When PtPdSi(100) surface (No. 12) (film thickness 9.8 Å) is calculated with SevenNet-l3i5 (machine-learned potential) (remark: doubtful), the surface energy is 1.2 J/m2. When InPb4Te5(110) surface (No. 139) (film thickness 6.4 Å) is calculated with DFT-PBE (remark: doubtful: it includes the strain energy of another functional's geometry), the surface energy is 0.1 J/m2. We ran SevenNet-l3i5 (machine-learned potential) on rock-salt CrTe(001) surface (film thickness 11.4 Å) and found that its surface energy is 0.3 J/m2. We ran revTPSS on the (11-20) surface of CdHgTe2 (R3m) (9.4 Å film) (remark: doubtful: it includes the strain energy of another functional's geometry) and found that its surface energy is 0.1 J/m2. When NaCoF4(010) surface (No. 65) (film thickness 10.7 Å) is calculated with PBEsol+U, the surface energy is 0.2 J/m2. When the (010) surface of InGaAlAs3 (Imm2) (8.3 Å film) is calculated with PET-OMat-S (machine-learned potential), the surface energy is 0.5 J/m2. When the (110) surface of zinc-blende CdTe (F-43m) (6.8 Å film) is calculated with DFT-PBE, the surface energy is 0.2 J/m2. We ran DFT-PBEsol on β-LiGaO2(100) surface (film thickness 8.1 Å) and found that its surface energy is 1.4 J/m2. We ran revPBE on theta-Al2O3(100) surface (film thickness 11.6 Å) (remark: doubtful: it includes the strain energy of another functional's geometry) and found that its surface energy is 0.5 J/m2. Experiment gives Al2O3 (phase not stated) a mean surface energy of 0.9 J/m². When B2 CoFe(110) surface (film thickness 6.0 Å) is calculated with DFT-PBEsol (remark: doubtful: it includes the strain energy of another functional's geometry), the surface energy is 2.6 J/m2. When Cd2SeTe(11-20) surface (No. 156) (film thickness 9.1 Å) is calculated with PET-OMAD-S (machine-learned potential), the surface energy is 0.2 J/m2. When Ga2In3As5(11-20) surface (No. 160) (film thickness 8.4 Å) is calculated with DFT-PBEsol, the surface energy is 0.5 J/m2. When K2Na3Cl5(100) surface (No. 139) (film thickness 8.4 Å) is calculated with DFT (r2SCAN), the surface energy is 0.3 J/m2. When the (001) surface of Mg2ZnO3 (I4/mmm) (6.3 Å film) is calculated with MACE-MPA-0 (machine-learned potential), the surface energy is 0.8 J/m2. When the (010) surface of SiC (Cm) (5.6 Å film) is calculated with DFT-PBE, the surface energy is 1.4 J/m2. Measurements on SiC (phase not stated) find a mean surface energy of 2.8 J/m² (ceramic). We ran AM05 on AgAuPdSn(100) surface (No. 31) (film thickness 9.4 Å) (remark: doubtful: it includes the strain energy of another functional's geometry) and found that its surface energy is 1.0 J/m2. We ran DFT-PBE on Pt2GeSi(100) surface (No. 31) (film thickness 9.1 Å) and found that its surface energy is 1.2 J/m2. When E-phase TiNiSi(100) surface (film thickness 12.3 Å) is calculated with DFT-PBE, the surface energy is 2.7 J/m2. We ran DFT-PBE on the (11-20) surface of CdZnSeTe (R3m) (8.4 Å film) (remark: doubtful: it includes the strain energy of another functional's geometry) and found that its surface energy is 0.1 J/m2. We ran DFT-PBE on Ge3STe2(010) surface (No. 8) (film thickness 4.0 Å) (remark: doubtful: it includes the strain energy of another functional's geometry) and found that its surface energy is 0.1 J/m2. When In2AlNP2(11-20) surface (No. 156) (film thickness 5.8 Å) is calculated with RPBE (remark: doubtful: it includes the strain energy of another functional's geometry), the surface energy is 0.6 J/m2. We ran DFT (r2SCAN) on the (11-20) surface of CuPt-ordered Ga2AsSb (R3m) (8.5 Å film) (remark: doubtful: it includes the strain energy of another functional's geometry) and found that its surface energy is 0.6 J/m2. We ran PET-OMAD-S (machine-learned potential) on wurtzite ZnSe(10-10) surface (No. 186) (film thickness 10.5 Å) and found that its surface energy is 0.4 J/m2. As measured, ZnSe (F-43m) has a surface energy of 0.6 J/m² ((110) face, fracture energy, fracture experiments). When HfZrZn2(110) surface (No. 99) (film thickness 8.7 Å) is calculated with PW91 (remark: doubtful: it includes the strain energy of another functional's geometry), the surface energy is 1.4 J/m2.